Relaxed structures from a DFT study of the 180° domain wall on (11-20) in wurtzite Al0.583Lu0.417N

They can include metastable forms and reference structures, such as a clean host or a free molecule. Learned potentials proposed many of the starting structures, and made any amorphous part.

The alloy with the wall at one place (Al70Lu50N120), relaxed in r2SCAN+rVV10:
240
Lattice="10.2148 0 0 0 11.6844 0 -0.0574 2.6398 25.2973" pbc="T T T"
N 0.275 4.89 0.493
N 0.435 10.726 0.59
N 3.03 2.893 0.792
Al 9.877 3.16 0.843
Al 10.089 8.947 0.768
N 2.92 9 0.849
Al 2.359 10.848 0.824
Lu 5.178 3.11 0.857
Lu 2.509 4.993 0.871
Al 7.345 5.071 0.895
N 5.297 5.284 0.865
Al 4.822 8.932 0.924
Lu 7.537 10.916 0.875
N 8.2 8.942 1.009
N 7.752 3.225 1.067
N 5.343 10.751 1.152
Lu 0.017 0.397 2.28
N 0.45 8.065 2.305
N 2.764 0.255 2.438
Al 2.393 2.216 2.43
N 0.524 2.51 2.362
Lu 10.118 5.986 2.37
N 5.291 7.88 2.404
N 8.105 0.555 2.474
N 7.979 5.796 2.496
Al 4.801 6.056 2.501
Al 2.325 8.056 2.463
Lu 7.443 7.876 2.64
Al 4.74 11.911 2.559
N 5.438 1.995 2.708
Al 7.357 2.234 2.681
N 2.861 6.17 2.739
N 5.471 4.879 3.863
Al 4.829 3.082 4.138
N 2.863 3.173 4.138
Al 7.373 4.967 4.082
N 2.589 9.097 4.143
N 0.418 11.064 4.102
Al 2.312 11.065 4.113
Lu 10.172 8.98 4.241
Lu 4.795 9.051 4.168
Lu 7.41 11.074 4.169
N 5.244 11.151 4.183
N 7.871 3.132 4.308
Lu 10.08 3.232 4.292
Al 2.328 5.09 4.27
N 0.453 5.296 4.334
N 7.957 8.998 4.418
N 7.92 6.088 5.634
Lu 5.008 5.872 5.745
N 2.882 12.084 5.651
Al 4.804 12.091 5.738
N 5.359 2.264 5.815
N 5.53 7.931 5.839
Al 2.394 2.241 5.862
Al 7.312 2.2 5.916
Al 9.881 6.05 5.853
Al 7.46 7.98 5.905
Lu 10.023 11.971 5.902
N 2.849 5.772 5.955
Lu 2.293 7.857 6.036
N 7.856 12.064 5.987
N 0.549 2.263 6.094
N 0.131 7.848 6.212
N 0.185 4.941 7.337
N 5.369 11.088 7.256
Al 4.806 3.143 7.441
N 8.129 2.911 7.498
Al 2.16 4.92 7.484
N 5.481 4.873 7.535
N 0.307 10.679 7.519
Lu 2.474 10.91 7.498
Al 7.329 11.031 7.457
N 2.9 3.147 7.555
Al 10.017 3.107 7.587
Lu 7.603 5.019 7.576
Lu 5.136 8.979 7.641
Al 9.796 8.943 7.695
N 7.797 9 7.666
N 2.968 8.807 7.848
N 5.474 2.286 8.915
Al 7.369 2.231 9.065
Lu 4.717 6.115 9.138
N 7.705 11.99 9.078
Al 2.341 2.262 9.195
N 2.426 5.986 9.228
Lu 0.005 6.058 9.209
Lu 5.122 11.956 9.2
Lu 10.045 11.982 9.169
N 0.446 2.411 9.252
Al 2.146 7.978 9.315
N 0.228 8.206 9.302
N 2.82 12.115 9.258
N 7.944 6.152 9.395
Al 7.385 7.915 9.417
N 5.483 8.061 9.519
N 7.459 3.295 10.673
Lu 5.232 3.171 10.849
Al 8.13 5.046 10.924
Lu 7.798 10.799 10.938
N 10.08 10.771 10.923
Al 0.535 3.184 10.999
N 2.513 3.182 11.002
N 10.041 4.875 10.981
N 4.686 5.195 11.005
N 2.261 8.693 11.04
Al 0.339 8.953 11.043
Lu 2.899 10.802 11.014
Al 2.819 5.097 11.056
N 7.462 8.691 11.121
Al 5.548 8.924 11.164
N 5.199 10.799 11.157
N 4.854 1.928 12.616
Al 2.923 2.163 12.645
Lu 8.023 2.391 12.589
N 7.752 5.907 12.649
Al 2.887 7.946 12.637
Al 8.114 7.891 12.644
N 7.475 12.028 12.648
N -0.015 2.374 12.658
Lu 0.263 6.019 12.711
N 2.487 6.013 12.741
Lu 5.487 6.154 12.709
N 9.963 8.149 12.682
N 4.761 8.222 12.71
Lu 0.279 11.912 12.682
Al 5.554 11.874 12.701
N 2.418 12.049 12.677
N 7.357 8.761 14.116
N 2.256 8.935 14.131
N 2.457 3.112 14.322
Al 5.509 8.934 14.277
Al 0.373 8.973 14.301
Lu 5.323 3.034 14.436
Al 0.442 3.137 14.382
N 9.943 4.854 14.415
Al 2.96 5.009 14.36
Al 8.064 4.952 14.36
N 10.003 10.747 14.407
Lu 7.809 10.863 14.392
Lu 2.999 10.978 14.415
N 4.82 5.106 14.465
N 5.273 10.934 14.454
N 7.468 3.15 14.564
N 7.393 5.923 15.808
N 5.112 7.883 15.845
Lu 2.869 7.895 15.933
Al 2.89 2.206 16.045
N 2.493 5.808 16.02
Al 5.469 5.974 15.968
Lu 7.961 7.974 16.014
N 10.176 8.073 16.004
Al 8.031 2.197 16.133
N 9.932 2.404 16.059
Lu 0.358 5.925 16.123
Lu 0.155 11.935 16.134
N 2.292 12.11 16.129
Al 5.581 11.926 16.187
N 4.817 2.007 16.254
N 7.575 11.963 16.3
N 2.244 3.282 17.455
N 4.9 10.954 17.631
Al 5.468 3.039 17.719
Al 0.352 3.22 17.678
Al 2.996 5.003 17.664
N 4.977 4.985 17.664
Lu 7.836 4.975 17.676
Lu 5.444 8.886 17.738
N 7.365 2.874 17.785
N 2.258 8.726 17.829
Al 0.354 8.804 17.786
Lu 2.741 10.84 17.835
Al 8.137 10.868 17.836
N 10.091 10.642 17.861
N 9.979 4.99 17.954
N 7.596 9.053 17.988
Al 8.126 2.086 19.344
Lu 2.74 2.187 19.261
N 4.867 2.279 19.287
N 10.1 2.286 19.312
Al 5.359 5.991 19.32
N 7.234 6.233 19.285
N 4.653 7.699 19.304
N 7.755 11.916 19.341
Al 0.431 5.914 19.441
N 2.352 5.903 19.378
Al 2.803 7.787 19.364
N 10.036 7.799 19.428
Al 8.109 7.891 19.452
Lu 5.449 11.903 19.479
Lu 0.244 11.805 19.636
N 2.457 11.768 19.774
Lu 7.931 5.009 20.949
N 2.312 8.804 20.913
N 7.606 2.818 21.03
Al 0.352 3.144 20.971
N 2.271 3.279 21.012
N 10.071 4.961 20.996
N 4.898 5.23 21.048
Al 2.921 5.033 21.06
Lu 5.406 8.553 21.13
Al 0.369 8.76 21.079
Lu 7.938 10.641 21.091
Lu 5.409 3.058 21.164
N 7.573 8.525 21.17
Al 2.933 10.611 21.191
N 4.887 10.634 21.235
N 10.05 10.562 21.335
N 4.692 13.305 22.594
Lu 2.559 13.493 22.595
Al 8.079 13.554 22.643
N 7.308 11.819 22.712
N -0.044 13.583 22.671
N 2.412 5.635 22.843
Al 5.484 5.932 22.759
N 7.457 5.991 22.782
Lu 2.769 7.783 22.794
Al 8.091 7.77 22.827
N 10.082 7.919 22.759
N 2.292 11.338 22.839
Al 5.414 11.608 22.767
Al 0.413 11.442 22.87
Lu 0.263 5.765 22.962
N 4.896 7.69 23.04
N 7.313 2.618 24.173
N 5.038 4.764 24.168
Lu 5.084 2.621 24.419
Al 0.417 2.81 24.401
Al 3.033 4.732 24.384
Al 0.388 8.801 24.38
Lu 7.832 10.63 24.441
N 10.041 10.608 24.436
N 2.497 2.887 24.527
Lu 7.706 4.692 24.467
N 7.389 8.509 24.466
Al 5.457 8.734 24.48
N 2.3 8.944 24.511
Al 2.96 10.659 24.455
N 4.992 10.662 24.456
N 9.906 4.525 24.71

The alloy with the wall at one place (Al70Lu50N120), relaxed in r2SCAN+rVV10:
240
Lattice="10.2148 0 0 0 11.6844 0 -0.0574 2.6398 25.2973" pbc="T T T"
N 0.271 4.888 0.502
N 0.43 10.727 0.598
N 3.025 2.891 0.798
Al 9.874 3.156 0.848
Al 10.084 8.948 0.779
Al 2.355 10.847 0.831
Lu 5.172 3.107 0.866
Lu 2.506 4.992 0.879
Al 7.34 5.067 0.902
N 5.291 5.282 0.876
Al 4.819 8.932 0.935
N 2.917 9 0.86
Lu 7.53 10.918 0.885
N 8.195 8.944 1.02
N 7.745 3.22 1.074
N 5.337 10.753 1.16
Lu 0.014 0.39 2.295
N 0.449 8.067 2.316
Al 2.393 2.213 2.438
N 0.523 2.501 2.362
Lu 10.116 5.987 2.377
N 5.29 7.881 2.417
N 2.761 11.936 2.448
N 8.103 0.551 2.489
N 7.977 5.792 2.502
Al 4.798 6.055 2.513
Al 2.325 8.055 2.473
Al 4.738 11.909 2.572
N 5.432 1.995 2.722
Al 7.35 2.229 2.688
N 2.859 6.17 2.746
Lu 7.443 7.874 2.652
N 5.469 4.882 3.88
N 2.866 3.172 4.144
Al 7.372 4.964 4.089
N 0.413 11.062 4.122
Al 2.309 11.064 4.123
Al 4.826 3.084 4.154
N 2.591 9.096 4.154
Lu 4.799 9.051 4.183
N 5.251 11.149 4.196
Lu 7.417 11.065 4.184
N 7.862 3.125 4.313
Lu 10.074 3.228 4.286
Al 2.329 5.085 4.277
N 0.454 5.289 4.336
Lu 10.182 8.974 4.256
N 7.969 8.989 4.428
N 7.935 6.081 5.639
N 2.885 12.082 5.655
N 5.35 2.266 5.843
Lu 5.002 5.881 5.76
Al 4.805 12.087 5.751
Al 2.403 2.244 5.874
Al 7.302 2.187 5.918
Al 9.899 6.037 5.862
N 5.548 7.936 5.855
Al 7.479 7.975 5.919
Lu 10.014 11.976 5.919
N 2.848 5.768 5.957
Lu 2.315 7.853 6.048
N 7.845 12.05 6.01
N 0.558 2.265 6.076
N 0.155 7.834 6.226
N 5.365 11.086 7.279
N 0.194 4.932 7.352
N 8.126 2.89 7.477
Al 4.818 3.15 7.486
Al 2.188 4.927 7.512
N 0.296 10.68 7.531
Lu 2.458 10.905 7.486
Al 7.321 11.023 7.485
N 2.899 3.141 7.582
Al 10.009 3.092 7.558
N 5.468 4.897 7.559
Lu 7.599 4.997 7.555
Al 9.851 8.931 7.701
Lu 5.163 8.975 7.665
N 7.844 8.987 7.667
N 3.005 8.807 7.854
N 5.567 2.325 8.974
Al 7.435 2.212 9.086
N 7.679 11.931 9.141
Al 2.246 2.281 9.221
N 0.363 2.357 9.228
N 2.514 5.959 9.218
Lu 4.807 6.092 9.232
Lu 10.137 6.079 9.195
Lu 9.962 11.903 9.22
Lu 5.017 11.998 9.193
N 2.799 12.154 9.21
Al 2.236 7.941 9.34
N 0.351 8.196 9.327
N 7.92 6.153 9.374
Al 7.467 7.968 9.419
N 5.617 8.113 9.578
N 8.031 3.274 10.613
Al 9.968 3.208 10.814
Lu 4.886 3.074 10.864
N 2.708 3.176 10.934
N 0.339 4.935 10.924
N 5.524 5.062 10.925
Al 7.403 5.107 10.876
N 0.344 10.719 10.875
Lu 2.548 10.814 10.924
Al 2.188 5.014 10.961
N 2.942 8.578 10.97
N 8.122 8.711 11.019
Al 9.991 8.933 10.989
Lu 7.341 10.743 10.981
Al 4.799 8.884 11.06
N 5.059 10.797 11.138
N 5.535 1.892 12.523
N 8.151 11.884 12.532
Al 2.182 2.313 12.573
Lu 7.732 2.252 12.571
N 0.203 2.397 12.592
N 7.709 5.946 12.64
Lu 9.996 6.038 12.626
Al 2.222 7.883 12.564
Al 7.383 7.892 12.561
N 0.332 8.131 12.61
N 5.473 8.185 12.619
Lu 0.084 11.866 12.642
N 2.6 5.96 12.664
Lu 4.94 6.114 12.676
Al 4.821 11.898 12.665
N 2.759 12.161 12.681
N 2.393 8.915 14.144
N 7.493 8.856 14.173
N 2.356 3.128 14.342
Al 0.447 8.968 14.328
Al 5.567 8.985 14.29
Lu 5.255 2.985 14.396
Al 0.33 3.171 14.404
Al 7.939 4.938 14.361
N 9.842 4.867 14.388
Al 2.876 4.981 14.385
Lu 7.84 10.92 14.374
N 5.176 10.962 14.415
N 4.759 5.051 14.516
N 10.158 10.748 14.459
Lu 2.848 10.989 14.495
N 7.415 3.129 14.583
N 7.363 5.93 15.818
N 5.134 7.888 15.82
Lu 2.897 7.882 15.947
N 2.445 5.81 16.021
Al 5.459 5.968 15.963
Lu 7.984 7.981 16.025
N -0.013 8.069 16.003
Al 2.844 2.229 16.064
Al 7.985 2.21 16.148
N 9.883 2.434 16.072
Lu 0.318 5.92 16.095
N 4.776 2.009 16.248
Al 5.54 11.93 16.174
Lu 0.12 11.965 16.188
N 2.245 12.151 16.223
N 7.552 11.972 16.305
N 2.213 3.307 17.467
N 4.889 10.951 17.629
Al 5.433 3.048 17.714
Al 0.324 3.243 17.689
Al 2.968 5.019 17.672
N 4.949 4.998 17.672
Lu 7.811 4.981 17.682
Lu 5.441 8.883 17.731
N 7.328 2.883 17.801
N 2.253 8.732 17.835
Al 0.354 8.806 17.794
Al 8.112 10.868 17.847
N 10.065 10.637 17.885
Lu 2.73 10.841 17.873
N 9.955 5.014 17.952
N 7.586 9.053 17.997
Lu 2.714 2.189 19.258
N 4.84 2.28 19.285
N 10.076 2.293 19.314
Al 5.342 5.997 19.325
N 7.217 6.239 19.294
N 4.641 7.708 19.303
N 7.734 11.92 19.35
Al 8.101 2.091 19.352
Al 0.414 5.925 19.443
N 2.335 5.914 19.386
Al 2.792 7.795 19.372
N 10.025 7.806 19.436
Al 8.098 7.895 19.461
Lu 5.434 11.907 19.48
Lu 0.225 11.81 19.653
N 2.439 11.775 19.802
N 2.301 8.809 20.922
N 7.584 2.82 21.038
Al 0.338 3.149 20.976
N 2.258 3.282 21.013
Lu 7.915 5.01 20.954
N 10.057 4.965 20.998
Al 2.906 5.037 21.064
N 4.883 5.236 21.053
Lu 5.395 8.554 21.134
Al 0.357 8.764 21.088
Lu 7.922 10.644 21.1
Lu 5.386 3.061 21.161
N 7.562 8.528 21.178
Al 2.924 10.614 21.208
N 4.88 10.637 21.241
N 10.035 10.564 21.349
N 4.683 13.307 22.598
Lu 2.549 13.494 22.597
N 7.298 11.821 22.725
Al 8.065 13.556 22.651
N 10.16 13.586 22.676
N 2.401 5.636 22.849
Al 5.473 5.934 22.766
N 7.446 5.994 22.787
Lu 2.759 7.784 22.802
Al 8.081 7.772 22.835
N 10.072 7.92 22.767
Al 5.405 11.611 22.776
N 2.282 11.341 22.855
Al 0.402 11.443 22.883
Lu 0.252 5.766 22.964
N 4.886 7.693 23.047
N 7.305 2.619 24.184
N 5.03 4.765 24.174
Lu 5.077 2.621 24.425
Al 0.41 2.81 24.408
Al 3.025 4.733 24.39
Al 0.381 8.8 24.39
N 10.033 10.608 24.448
N 2.49 2.887 24.532
Lu 7.699 4.693 24.471
N 7.381 8.509 24.475
Al 5.45 8.733 24.489
N 2.293 8.944 24.52
Lu 7.824 10.631 24.452
Al 2.953 10.659 24.467
N 4.985 10.662 24.466
N 9.899 4.526 24.711

The alloy with the wall at one place (Al70Lu50N120), relaxed in r2SCAN+rVV10:
240
Lattice="10.2148 0 0 0 11.6844 0 -0.0574 2.6398 25.2973" pbc="T T T"
N 0.266 4.891 0.502
N 0.426 10.729 0.598
N 3.018 2.894 0.801
Al 10.078 8.95 0.776
Al 2.35 10.85 0.831
Lu 5.166 3.109 0.871
Al 9.868 3.159 0.852
Lu 2.502 4.996 0.881
Al 7.333 5.072 0.908
N 5.284 5.285 0.881
Al 4.813 8.936 0.935
N 2.911 9.003 0.858
Lu 7.524 10.92 0.885
N 8.188 8.946 1.015
N 7.738 3.224 1.079
N 5.331 10.758 1.16
Lu 0.007 0.393 2.293
N 0.443 8.068 2.313
Al 2.387 2.216 2.442
N 0.516 2.504 2.367
Lu 10.11 5.988 2.381
N 5.284 7.885 2.418
N 2.756 11.938 2.448
N 8.095 0.553 2.489
N 7.971 5.795 2.508
Al 4.792 6.059 2.52
Al 2.32 8.058 2.473
Lu 7.438 7.878 2.649
Al 4.733 11.912 2.575
N 5.425 2 2.728
Al 7.343 2.233 2.693
N 2.852 6.172 2.75
N 5.46 4.888 3.89
N 2.857 3.172 4.149
Al 7.364 4.968 4.095
N 0.408 11.063 4.119
Al 2.303 11.066 4.122
Al 4.817 3.088 4.162
N 2.587 9.098 4.154
Lu 4.796 9.053 4.188
Lu 7.412 11.068 4.187
N 5.246 11.153 4.201
N 7.854 3.128 4.317
Lu 10.067 3.229 4.291
Al 2.322 5.085 4.281
N 0.448 5.29 4.34
Lu 10.178 8.975 4.256
N 7.965 8.992 4.427
N 7.928 6.083 5.645
N 2.877 12.083 5.657
Lu 4.997 5.883 5.777
Al 4.798 12.092 5.757
Al 2.392 2.244 5.882
Al 7.292 2.192 5.921
N 5.341 2.273 5.854
Al 9.894 6.036 5.869
N 5.547 7.939 5.86
Al 7.478 7.977 5.92
Lu 10.009 11.974 5.918
N 2.843 5.764 5.962
Lu 2.314 7.849 6.046
N 7.839 12.054 6.014
N 0.545 2.264 6.084
N 0.154 7.833 6.223
N 5.357 11.093 7.29
N 0.184 4.933 7.36
N 8.107 2.895 7.481
Al 4.801 3.158 7.5
Al 2.183 4.923 7.519
N 0.297 10.676 7.526
Lu 2.457 10.894 7.481
Al 7.312 11.033 7.49
N 2.884 3.135 7.589
Al 9.992 3.095 7.565
N 5.45 4.909 7.589
Lu 7.586 5.001 7.561
Al 9.858 8.929 7.701
Lu 5.173 8.978 7.676
N 7.851 8.986 7.669
N 3.017 8.795 7.852
N 5.541 2.341 8.998
Al 7.412 2.221 9.088
N 7.669 11.941 9.149
Al 2.219 2.277 9.234
N 0.334 2.364 9.24
N 2.511 5.938 9.221
Lu 10.129 6.073 9.209
Lu 9.957 11.908 9.208
Lu 4.99 12.009 9.207
N 2.772 12.144 9.208
Lu 4.809 6.115 9.268
Al 2.256 7.915 9.333
N 0.379 8.189 9.323
N 7.909 6.14 9.382
Al 7.49 7.959 9.421
N 5.651 8.137 9.597
N 7.996 3.276 10.617
Al 9.937 3.207 10.838
Lu 4.843 3.109 10.876
N 2.663 3.158 10.94
N 0.309 4.939 10.948
Al 7.389 5.12 10.9
N 0.32 10.723 10.866
Lu 7.329 10.694 10.947
Lu 2.524 10.781 10.91
Al 2.165 5 10.962
N 5.498 5.106 10.997
N 3 8.524 10.954
N 8.177 8.687 11.008
Al 10.031 8.922 10.984
Al 4.841 8.893 11.085
N 5.039 10.801 11.141
N 5.479 1.878 12.521
Lu 7.624 2.18 12.501
Al 2.143 2.303 12.618
N 0.124 2.371 12.621
N 2.596 5.934 12.647
N 7.763 5.959 12.635
Al 2.278 7.882 12.569
Al 7.477 7.913 12.597
N 0.441 8.15 12.628
Lu -0.011 11.842 12.636
N 8.067 11.802 12.572
N 2.717 12.143 12.639
Lu 9.996 6.045 12.663
Lu 4.854 6.184 12.724
N 5.634 8.268 12.674
Al 4.711 11.898 12.662
N 3.021 8.84 13.998
N 8.153 8.815 14.096
N 2.78 3.081 14.244
Al 10.05 8.945 14.248
Al 4.883 8.98 14.219
Lu 5.017 3.018 14.319
N 0.309 4.835 14.318
Al 2.219 4.879 14.278
Al 7.325 5.038 14.273
Lu 7.423 10.83 14.301
Al 9.797 3.17 14.368
N 5.433 5.088 14.438
N 0.331 10.719 14.412
Lu 2.572 10.955 14.436
N 5.13 10.968 14.414
N 7.783 3.179 14.459
N 5.142 7.89 15.819
N 7.557 5.957 15.88
Lu 2.784 7.86 15.927
Al 2.842 2.236 16.02
N 2.474 5.784 15.966
Al 5.516 6.019 16.019
N 0.022 8.071 16.017
N 9.822 2.412 16.116
Lu 0.26 5.909 16.134
Lu 7.971 8.015 16.06
Lu 0.066 11.94 16.138
N 4.82 2.039 16.225
Al 7.943 2.17 16.16
Al 5.456 11.945 16.163
N 7.544 11.922 16.225
N 2.214 12.185 16.225
N 2.214 3.308 17.435
Al 2.97 5.02 17.63
N 4.87 10.976 17.632
Al 5.426 3.055 17.704
Al 0.327 3.22 17.684
N 4.964 5.013 17.656
Lu 7.828 4.96 17.728
Lu 5.395 8.9 17.73
N 7.306 2.864 17.783
N 2.26 8.746 17.842
Al 0.363 8.811 17.798
Lu 2.719 10.864 17.848
Al 8.089 10.862 17.835
N 10.037 10.632 17.857
N 9.959 4.976 17.992
N 7.542 9.068 18.032
Lu 2.7 2.195 19.24
Al 8.099 2.09 19.345
N 4.823 2.297 19.273
N 10.075 2.284 19.32
Al 5.339 6.003 19.333
N 7.214 6.238 19.317
N 4.638 7.71 19.309
N 7.717 11.929 19.325
N 2.337 5.914 19.375
Al 2.79 7.797 19.375
N 10.017 7.806 19.434
Al 0.417 5.918 19.457
Al 8.086 7.899 19.473
Lu 5.417 11.922 19.482
Lu 0.221 11.802 19.629
N 2.435 11.777 19.791
N 2.293 8.809 20.924
N 7.575 2.823 21.027
Al 0.335 3.147 20.979
N 2.255 3.282 21.006
Lu 7.915 5.013 20.974
N 10.057 4.965 21.014
Al 2.9 5.039 21.061
N 4.876 5.239 21.056
Lu 5.393 8.558 21.138
Al 0.349 8.767 21.09
Lu 7.914 10.649 21.081
Lu 5.375 3.067 21.153
N 7.56 8.534 21.191
Al 2.915 10.616 21.199
N 4.871 10.639 21.237
N 10.028 10.57 21.336
N 4.679 13.31 22.59
Lu 2.544 13.497 22.591
Al 8.058 13.559 22.645
N 7.293 11.822 22.71
N 10.153 13.589 22.675
N 2.399 5.638 22.85
Al 5.466 5.937 22.772
N 7.438 5.999 22.801
Lu 2.755 7.788 22.803
Al 8.076 7.777 22.845
N 10.068 7.925 22.77
N 2.276 11.343 22.848
Al 5.399 11.613 22.769
Al 0.395 11.448 22.874
Lu 0.252 5.772 22.977
N 4.882 7.697 23.051
N 7.3 2.619 24.179
N 5.024 4.766 24.179
Lu 5.071 2.621 24.422
Al 0.404 2.811 24.408
Al 3.021 4.734 24.392
Al 0.376 8.806 24.391
Lu 7.819 10.637 24.444
N 10.028 10.614 24.441
N 2.485 2.888 24.529
Lu 7.692 4.694 24.479
N 7.375 8.516 24.483
Al 5.444 8.738 24.494
N 2.288 8.949 24.521
Al 2.947 10.665 24.464
N 4.98 10.668 24.463
N 9.893 4.526 24.718
